compound  symmetry  system  theory  electron effective mass [m₀]
MgCd2S2Se  I-4m2, No. 119  on the lattice of MgZn2S2Se  WC  0.17